BaSr2Pt9 (space group R-3m, No. 166); r²SCAN; lightness (L*): 82; redness (a*): -2; CIE b*: 5; chroma C*: 6